initially bare Al(110), after adsorbing 6.7 F per nm², 0.90 nm² cell | r2SCAN+rVV10 (remark: a rebuilt layer, which a real surface needn't reach) | Bader charge before modification (mean), lifted surface Al bonded to 5 added F: -0.07 e | average Bader charge after modification on lifted surface Al bonded to 5 added F: 2.63 e | average length of the intact Al–Al back bonds before surface modification, for a lifted surface Al that binds 5 added F: 2.821 Å | Al–Al distance following modification, averaged over the intact back bonds of a lifted surface Al carrying 5 added F: 3.205 Å
gas-phase electron-impact dissociative ionization e + Si(SiH₃)F₃ → SiF₃⁺ + SiH₃ + 2e | ωB97M-V//ωB97X-D3(BJ) (remark: not checked against measurements) | thermodynamic threshold energy at 0 K: 12.60 eV
free-standing (0001) film of 5 cation layers cut from layered hexagonal (P63/mmc) ZnO, indices based on a 3.4 × 3.4 × 4.4 Å unit cell, bare surfaces | r2SCAN+rVV10 (remark: not checked against measurements) | d_1,2 (cation layers numbered from the surface, mean of both surfaces): 2.175 Å | d_2,3 (cation layers numbered from the surface, mean of both surfaces): 2.231 Å
a-InGaZnO₄ at a low density of 4.75 g/cm³, O atom (bonded to 1 In, 1 Ga and 1 Zn at 1.80 to 2.11 Å), undefected host, quenched structure no. 2 | r2SCAN with semicore states (remark: such values missed their lab check; a learned potential made the glass; the sign means little, as η is near 1) | ¹⁷O QCC (C_Q): 4.18 MHz
monoclinic gallium oxide, S_O-Gaᵢ associate, charge +1, on the Ga site with 6 O at 1.94 to 2.08 Å and the O site with 3 Ga at 1.84 to 1.94 Å, atom: Ga with 3 O at 1.95 to 2.01 Å, 1 Ga at 2.23 Å and 1 S at 2.31 Å, part of the defect | r2SCAN meta-GGA | QTAIM atomic charge of Ga in the ground state: 1.29 e
zincblende aluminum phosphide, Ge_P defect | r2SCAN with HSE06 band edges (remark: this method missed its lab check) | maximum stable charge state: 1 e | lower limit of the stable charge states: -1 e
Co + Sn system (two neutral atoms in free space), pair potential normalized to the Coulomb repulsion of the bare nuclei, lowest electronic state obtained | scalar-relativistic r2SCAN (remark: not checked against measurements) | screening function at an interatomic distance of 0.3 Å: 0.131 | screening function at an interatomic distance of 0.35 Å: 0.103 | screening function at an interatomic distance of 0.4 Å: 0.0820 | screening function at an interatomic distance of 0.45 Å: 0.0666 | screening function at an interatomic distance of 0.5 Å: 0.0534 | screening function at an interatomic distance of 0.6 Å: 0.0339
ZrCl₄ on bare C54-phase TiSi₂(001), non-dissociative adsorption, θ = 0.64 nm⁻² | rev-vdW-DF2 (remark: partly dissociated, with a bond stretched by over 18%; the thin slab distorts; the surface is metastable, as it has a lower form) | shortest Zr(adsorbate)-Si(surface) bond length: 2.59 Å
fragmentation of adsorbed Ta(C₂H₅)Cl₄ into TaCl₄ and C₂H₅ adspecies on Al-terminated Al₃Ta(110) | harmonic transition-state theory on rev-vdW-DF2 (remark: this method missed its lab check on barriers) | log10(kf/s⁻¹) at 200 °C: 8.9 | log10(kf/s⁻¹) at 300 °C: 9.6 | log10(kf/s⁻¹) at 400 °C: 10.1
wurtzite gallium nitride in P6₃mc, hexagonal, Sb_Ga defect, charge +1, spin 1/2, about C3v symmetry, nucleus: Ga with 4 N at 1.95 Å, 3.05 Å from the atom with the most spin | r2SCAN on HSE06 geometries | CQ(⁶⁹Ga): 1.60 MHz | Voronoi spin population of the atom: 0.002 electrons
the first transition state in the aqueous cleavage of the Si-C bond of SiF3-CH3 (a cluster model of a low-k organosilicate) by water, 2 further explicit waters, in pure water, associative path; at this point: Si-O forms | B3LYP-D4/C-PCM | d(Si–C) for the bond to the leaving group: 1.821 Å | magnitude of the imaginary vibrational frequency: 82 cm⁻¹ | incipient Si–O bond length: 2.848 Å | angle of the bond being formed to the leaving-group bond: 80 deg
P-4m2 phase of Si₃Ge with gallium substituted for 3.12% of its germanium atoms (3.8×10²⁰ dopants per cm³), non-SOC calculation, ordered alloy host at its undoped r2SCAN lattice constants, periodic neutral impurity array | TASK on r2SCAN geometries (remark: not checked against measurements) | depth of the Fermi level below the VBM: 0.206 eV | CBM position above EF: 0.923 eV
α-PbO₂-type TiO₂ with 1 Er and 1 Ta both substituting for Ti per 8 formula units, most stable arrangement identified, cell fully relaxed at 0 GPa | DFT-LDA (remark: the same calculation in r2SCAN+rVV10 missed its lab check; the α-PbO2-type cell is partly reconstructed; these methods wrongly put other TiO2 phases below rutile; the α-PbO2-type cell's phonons weren't tested) | energy relative to rutile: -114.4 meV per formula unit
gas-phase reaction Co(SiH3)(CO)4 → Co(SiH3)(CO)3 + CO | CCSD(T)//PBE0-D3(BJ) (remark: a large T1 diagnostic) | bond dissociation enthalpy at 298 K: 144.5 kJ/mol
reaction Ni(CH₂CHCH₂)₂(g) + 2 SiH₃N(CH₃)₂(g) → NiSi₂(s) + 2 CH₃NCH₂(g) + 3 C₂H₂(g) + 6 H₂(g) | rev-vdW-DF2 (remark: this method missed its lab check, putting depositions too far uphill) | ΔE_elec of reaction: 7.73 eV | thermodynamic driving force as ΔG of reaction at 200 °C, each gas at 1 bar: 1.66 eV | thermodynamic driving force as ΔG of reaction at 300 °C, each gas at 1 bar: 0.61 eV | thermodynamic driving force as ΔG of reaction at 400 °C, each gas at 1 bar: -0.45 eV
RuCp2 adsorbed on Ru(0001) precovered with 10.1 H per nm², surface cell area 1.59 nm² | rev-vdW-DF2 (remark: the search may have missed a lower arrangement of the layer) | q_ads (Bader): 0.12 e | work function shift upon adsorption: -1.23 eV | top harmonic vibrational frequency of the adsorbed species: 3157 cm⁻¹